First-principles data

MgZnO2 (space group P3m1, trigonal), P3m1 ordered phase, 33% dissimilar pairs | WC (remark: doubtful: it includes the strain energy of another functional's geometry) | formation energy: -2.05 eV/atom
WMo3Te8 (space group Pm, monoclinic) | PBE+D3(BJ) | formation energy: -0.22 eV/atom
LaInAs (space group I41md, tetragonal) | PBE | formation energy: -0.74 eV/atom
rock-salt lanthanum monoselenide | PET-OMAD-S (machine-learned potential) | formation energy: -1.88 eV/atom [expt.: formation enthalpy -405 kJ/mol (cubic, 298 K)]
TiFe3N (space group Pm-3m, cubic) | PBEsol (remark: doubtful) | formation energy: -0.37 eV/atom
Cs2Au2Br5F (space group Fmm2) | PET-MAD-S 1.6 (machine-learned potential) | formation energy: -1.27 eV/atom
ScInN2 (space group P3m1, trigonal) | LDA | formation energy: -1.06 eV/atom
AuCuSn2 (space group P3m1, trigonal) | PW91 (remark: doubtful: it includes the strain energy of another functional's geometry) | formation energy: -0.12 eV/atom